Formula  Space group  Method  Remark  Formation energy [eV atom⁻¹]
AlBN2  P-6m2  PET-MAD-S 1.6 (machine-learned potential)  doubtful: it includes the strain energy of another functional's geometry  -0.55